DFT results

[a mean-field microkinetic model on optB88-vdW//rev-vdW-DF2 (worse than guessing on published processes)] thermal ALD of ruthenium on the Ru(0001) surface by alternating exposures to first Ru(1,5-cyclooctadiene)(CO)₃ and then O₂, doses: 10 Pa for 2 s then 100 Pa for 10 s, with 5 s purges, cod: 1,5-cyclooctadiene (remark: this model missed its lab check; the model has no sink for the precursor's carbon, so any that stays limits growth; near this end, the cycles swing, perhaps falsely, and their mean is taken): ALD window start temperature (temperature scan 50 to 400 °C) = 400 °C
[a mean-field microkinetic model on optB88-vdW//rev-vdW-DF2 (worse than guessing on published processes)] thermal ALD of Ir on Ir(111) from Ir(CH2CHCHCH2)Cp, then O2, then H2, doses: 10 Pa for 2 s then 100 Pa for 10 s then 100 Pa for 10 s, with 5 s purges (remark: this model missed its lab check; the model has no sink for the precursor's carbon, so any that stays limits growth): ALD window start temperature (temperature scan 50 to 400 °C) = 250 °C
[a mean-field microkinetic model on rev-vdW-DF2 (worse than guessing on published processes)] ABC-type thermal ALD of Rh on Rh(111) (A = [RhCl(CO)₂]2, B = O₂, C = CH₃OH), doses: 10 Pa for 2 s then 100 Pa for 10 s then 100 Pa for 10 s, with 5 s purges (remark: this model missed its lab check; the model has no sink for the precursor's carbon, so any that stays limits growth; the film may be impure; by-products leave only because the model's crowding weakens their binding; near this end, growth may be false, as it's under a layer whose volatility is assumed): ALD window start temperature (temperature scan 50 to 400 °C) = 200 °C
[a mean-field microkinetic model on r²SCAN+rVV10//rev-vdW-DF2 (worse than guessing on published processes)] thermal ALD, film: NbSi₂, starting surface: NbSi₂(10-12), Si-terminated, pulse sequence: NbF₅, SiH₂Cl₂, doses: 10 Pa for 2 s then 100 Pa for 10 s, with 5 s purges (remark: this model missed its lab check; some by-products' volatility is assumed; saturation is unsure, as dense layers rebuild the surface; a dose's limit may be the assumed depth at some temperatures; near this end, the cycles swing, perhaps falsely, and their mean is taken): ALD window start temperature (temperature scan 50 to 400 °C) = 250 °C
[a mean-field microkinetic model on optB88-vdW//rev-vdW-DF2 (worse than guessing on published processes)] thermal atomic layer deposition of Mo on Mo(321) from Mo(C₆H₆)₂ and H₂O, with Mo(C₆H₆)₂ dosed first, doses: 10 Pa for 2 s then 100 Pa for 10 s, with 5 s purges (remark: this model missed its lab check; every site acts as a step edge in the model; the precursor already loosens a ligand as it lands; the model has no sink for the precursor's carbon, so any that stays limits growth; saturation is unsure, as dense layers rebuild the surface): ALD window start temperature (temperature scan 50 to 400 °C) = 325 °C